First-principles data

compound, symmetry, case, functional, r2SCAN mean-field band gap underlying one-shot GW [eV]
ZnMn4O5, No. 82, start: r²SCAN, DFT (r2SCAN), 0.45
MnSO4, No. 121, start: r²SCAN, DFT (r2SCAN), 4.12
MgCoH3, No. 221, start: r²SCAN, DFT (r2SCAN), 1.28
AgCoF3, No. 167, start: r²SCAN, DFT (r2SCAN), 0.99